{"formula": "180° domain boundary on (11-20) in wurtzite Ga₀.₈₇₅Sc₀.₁₂₅N", "case": "the armchair inversion boundary, one random arrangement of 240 sites", "xc": "r²SCAN+rVV10", "mean Ga bond length inside a domain [Å]": 1.951, "mean Sc bond length inside a domain [Å]": 2.064, "⟨d(Ga)⟩ at the DW [Å]": 1.946, "⟨d(Sc)⟩ at the DW [Å]": 2.060}
{"formula": "amorphous phase of InGaZnO₄ (3 K/ps quench)", "case": "O atom (bonded to 4 In and 1 Zn; 2.56 Å from the defect) at an O vacancy holding one H (charge +1; as H on metal; the missing O was bonded to 2 In and 1 Ga; nearest metals Ga at 1.8 Å, In at 2.0 Å, In at 2.4 Å, Zn at 3.2 Å and Zn at 3.3 Å)", "xc": "r²SCAN", "remark": "such values missed their lab check; a learned potential made the glass", "¹⁷O quadrupolar coupling constant C_Q [MHz]": -1.03, "quadrupolar asymmetry parameter η_Q": 0.62}
{"formula": "cubic Pt₃O₄", "sg": "Pm-3n", "case": "r2SCAN structure", "xc": "HSE06 + Boltzmann transport with a constant mean free path", "remark": "the same calculation in r2SCAN missed its lab check", "apparent carrier density 1/(e·abs(⟨R_H⟩)) at 295 K [×10²² cm⁻³]": 6.39, "μ_Hall/ℓ (T = 295 K, MFP ℓ in nm) [cm2/V·s]": 0.545}
{"formula": "interstitial H near the interface of Hf₀.₅Zr₀.₅O₂/SiO₂ on Si(001)", "case": "2.8 Å into the amorphous SiO2 from interface 3, the second interface of SiO2 with Hf0.5Zr0.5O2, bonded to 1 O at charge +1, bonded to 1 Hf at charge -1", "xc": "HSE06", "remark": "one site in one model; this method missed its lab check; includes rebonding", "ΔQ between the relaxed geometries of charge states +1 and -1 [amu^½ Å]": 8.2}
{"formula": "pristine RuAl (110) facet", "case": "F atom (in F5Mo; bonded to Mo, and to Al of the surface; F-Mo 2.06 Å, F-surface Al 1.84 Å) of reacted MoF6 (split into F5Mo (on Al and Ru) and F (on Al and Ru)), coverage 1.00 per nm²", "xc": "r²SCAN on r²SCAN+rVV10 geometries", "remark": "other products may be lower", "ground-state Bader charge of F [e]": -0.80, "Bader charge of F with the core hole (hole charge included) [e]": -0.09, "increase in the adsorbate's Bader electron population with the core hole (an overestimate of the charge transfer)": 0.55}
{"formula": "bromellite (BeO)", "case": "fluorine-hydrogen pair (F_O–Hᵢ), charge 0", "xc": "r²SCAN", "mean Bader charge per atom for 2 O atoms lying 3.0 Å from the defect center [e]": -1.72, "Bader atomic charge at a single O site (distance to defect centre: 3.2 Å) [e]": -1.71, "Bader atomic charge at a single O site (distance to defect centre: 3.5 Å) [e]": -1.72, "mean Bader charge per atom for 2 Be atoms lying 3.7 Å from the defect center [e]": 1.72, "mean Bader charge per atom for 2 Be atoms lying 4.0 Å from the defect center [e]": 1.72}
{"formula": "surface reaction SiH₂CH₃_ads → CH₃_ads + SiH₂_ads on CoSi₂(111), Si termination", "xc": "r²SCAN+rVV10//rev-vdW-DF2", "remark": "not checked against measurements", "ΔE_r (each adsorbed species calculated separately) [eV]": -0.21}
{"formula": "amorphous SiO₂ with 4.1×10¹⁴ OH/cm²", "case": "reaction O-H* + Ru(PhEt)(Et-chd) → O-Ru(PhEt)(Et-chd·H)* (Ru(PhEt)(Et-chd) = (1-ethyl-1,4-cyclohexadiene)(ethylbenzene)ruthenium) at a full inhibitor layer of (dimethylamino)trimethylsilane (bound by SiMe3(NMe2) + H* → SiC3H9* + C2H7N; 2.8 per nm²), less one molecule per cell,, 1.45 nm² cell", "xc": "r²SCAN+rVV10", "remark": "an unconfirmed saddle; one patch of a glass that a learned potential made; the slab has a lower form", "d_TS(H–C), reacting atoms [Å]": 1.38, "d_TS(Ru–O), reacting atoms [Å]": 3.27, "d_TS(O–H), reacting atoms [Å]": 1.70, "d_TS(Ru–C), reacting atoms [Å]": 2.21}
{"formula": "aqueous cleavage of the Si-F bond of Si(SiH3)3-F (a cluster model of silicon after a halogen's etch) by HO2⁻ (keeping its O-O bond)", "case": "3 further explicit waters, etchant at 1 mol/L, associative path", "xc": "LC-ωPBE-D3(BJ)/SMD//B3LYP-D4", "remark": "this method missed its lab check; the change with temperature is unreliable", "log10 of the Eyring rate constant per bond (s⁻¹) at 80 °C and 1 M etchant": 5.7}
{"formula": "clean InP(110) slab", "case": "etch step NF3(g) → F (on 1 In) + NF2 (on 1 P) (NF3 breaking its N-F bond), 1.47 nm² cell", "xc": "HSE06-D3(BJ)//r²SCAN+rVV10", "remark": "not checked against measurements", "energy barrier from the adsorbed state [eV]": 0.34, "transition state energy with respect to the separated reactants [eV]": 0.12, "activation barrier in the reverse direction [eV]": 2.13, "E_a,overall (largest rise from any state to a later one) [eV]": 0.34}
{"formula": "P_Se defect in a free-standing GaSe monolayer", "xc": "r²SCAN+rVV10", "remark": "not checked against measurements", "formation energy when neutral (from black P and solid Se) [eV]": 1.76}
{"formula": "gas-phase dissociative ionization e⁻ + SiMe3(nBu) → SiMe3 + nBu⁺ (rearranged) + 2 e⁻", "xc": "PBE0-D3(BJ)//ωB97X-D3(BJ)", "remark": "not checked against measurements", "0 K thermochemical limit for the reaction [eV]": 10.67}
{"formula": "a 5-layer stack of BN in Ab Ba Ab Ba Ab stacking", "case": "sites lettered from the bottom, anions in capitals", "xc": "r²SCAN+rVV10", "remark": "not checked against measurements", "binding energy per pair of adjacent layers [meV Å⁻²]": 21.37, "electrostatic potential offset between vacuum plateaus (top minus bottom) [mV]": 0.0, "out-of-plane dipole moment per unit area P_2D (positive upward) [pC/m]": 0.000}
{"formula": "CsCl-type PdBe", "case": "r2SCAN structure", "xc": "PBEsol + Boltzmann transport with a constant relaxation time", "remark": "the same calculation in r2SCAN missed its lab check on Hall coefficients for a constant mean free path; the lattice has imaginary phonons at 295 K in one or more functionals; the mean Hall coefficient's sign depends on the scattering that is assumed", "ordinary R_H at 295 K (low-field limit, negative if electron-like) [×10⁻¹⁰ m³/C]": 0.626}
{"formula": "magnesium–cobalt neutral-atom pair in isolation", "case": "lowest electronic state found, positive if the Co end is positive", "xc": "scalar-relativistic r²SCAN", "dipole moment μ at an interatomic distance of 1.6 Å [D]": 0.30, "dipole moment μ at an interatomic distance of 1.8 Å [D]": -0.14, "dipole moment μ at an interatomic distance of 2 Å [D]": -0.24, "dipole moment μ at an interatomic distance of 2.2 Å [D]": -0.41}
{"formula": "solid Zn(C10H23B2N2)2 (C10H23B2N2 has SMILES CB1[C-](C)B(C)N(C(C)C)N1C(C)C)", "case": "molecular crystal, space group P-1, 3 formula units per primitive cell, an ordered model of a disordered crystal", "xc": "rev-vdW-DF2", "remark": "this method missed its lab check on differences between like compounds; this functional's sublimation energies depend on the pseudopotentials", "energy of sublimation in the static-lattice approximation [kJ/mol]": 146.7, "molar enthalpy of sublimation at T = 298 K, taken as the electronic sublimation energy minus 2RT [kJ/mol]": 141.7, "cohesive energy of the crystal relative to unrelaxed molecules [kJ/mol]": 155.3, "ΔE_intra (crystal conformation → relaxed gas-phase conformation) [kJ/mol]": -8.6}